GGA-PBEsol gives LiGaS2 (lithium thiogallate) in P-3m1, #164 a lattice constant a of 3.524 Å, a lattice constant c of 6.051 Å, a density of 3.592 g/cm³, a mean distance to the nearest neighbour of 2.500 Å and a shortest distance between two atoms of 2.463 Å. As measured, LiGaS2 (Pna21) has a density of 2.94 g/cm³ (calculated X-ray density).
GGA-PBEsol predicts that the point defect P_{Se} in K2Se (potassium selenide) in I4/mmm, #139 (under +1.5% of biaxial strain in the (001) plane, 1 in 8) has a lattice constant a of 5.468 Å, a lattice constant c of 7.529 Å, a mean distance from the doped site to its 8 nearest neighbours of 3.334 Å and a change in volume per atom of -0.154 %.
GGA-PBEsol predicts that IrO2 in P42/mnm has a lattice constant a of 4.472 Å and a lattice constant c of 3.154 Å. When it is measured, a = 4.48, c = 3.14 Å (tetragonal).
r²SCAN gives GeSi5N8 in Pm a lattice constant a of 7.661 Å, a lattice constant b of 2.934 Å and a lattice constant c of 7.684 Å.
r²SCAN gives Ge substituting for Al in AgAlTe2 in I-42d (1 in 10) a lattice constant a of 6.381 Å, a lattice constant c of 12.16 Å, a mean distance from the doped site to its 4 nearest neighbours of 2.757 Å and a change in volume per atom of 0.717 %.
GGA-PBEsol predicts that the point defect As_{Se} in Cd2SeTe in R3m, #160 (1 in 7) has a lattice constant a of 4.422 Å, a lattice constant c of 21.98 Å, a mean distance from the doped site to its 4 nearest neighbours of 2.573 Å and a change in volume per atom of -0.453 %.
PBE+D3(BJ) gives WMo2S4Se2 in Cm, #8 a lattice constant a of 12.42 Å, a lattice constant b of 3.198 Å, a lattice constant c of 9.618 Å, a density of 6.746 g/cm³, a mean distance to the nearest neighbour of 2.426 Å and a β of the conventional cell of 121.5 °.
GGA-PBEsol predicts that In3GaP4 in P-43m, #215 has a lattice constant a of 5.763 Å.
GGA-PBE gives Al3Ga5As8 in P1 a lattice constant a of 4.074 Å, a lattice constant b of 7.049 Å and a lattice constant c of 14.09 Å.
GGA-PBEsol gives the point defect P_{Ge} in GeSi5 in P-1, #2 (1 in 4) a lattice constant a of 3.866 Å, a lattice constant b of 6.685 Å, a lattice constant c of 10.15 Å, a mean distance from the doped site to its 4 nearest neighbours of 2.357 Å and a change in volume per atom of -1.512 %.
GGA-PBE gives Cs2MnNiI6 in P-3m1, #164 a lattice constant a of 8.281 Å and a lattice constant c of 6.880 Å.
GGA-PBEsol gives the point defect Ge_{In} (next to 1 As and 3 Sb) in In2AlAsSb2 in P3m1, #156 (under +2% of biaxial strain in the (0001) plane (on the ordered crystal's own axes), 1 in 8) a lattice constant a of 4.516 Å, a lattice constant c of 10.64 Å, a mean distance from the doped site to its 4 nearest neighbours of 2.659 Å and a change in volume per atom of -0.599 %.
r2SCAN+rVV10 predicts that P substituting for Ge (6-fold site) in Ge3F8 in P21/c (16.7% P) has a lattice constant a of 4.857 Å, a lattice constant b of 5.078 Å, a mean distance from the doped site to its 6 nearest neighbours of 1.621 Å and a change in volume per atom of 3.068 %.
GGA-PBEsol gives La2LuScO6 in Pm, #6 a lattice constant a of 6.226 Å, a lattice constant b of 4.005 Å and a lattice constant c of 6.650 Å.
GGA-PBEsol predicts that LaMn2Si2 in I4/mmm, #139 has a lattice constant a of 3.964 Å, a lattice constant c of 10.50 Å, a density of 6.138 g/cm³, a mean distance to the nearest neighbour of 2.507 Å and a shortest distance between two atoms of 2.355 Å. In experiments on LaMn2Si2 (I4/mmm), a = 4.114, c = 10.611 Å (ThCr2Si2 type, powder, X-ray diffraction).
r²SCAN gives the point defect Se_{As} (site 2 of 5) in In6PAs5 in P3m1, #156 (1 in 20) a lattice constant a of 4.311 Å, a lattice constant c of 21.08 Å, a mean distance from the doped site to its 4 nearest neighbours of 2.756 Å and a change in volume per atom of 0.925 %.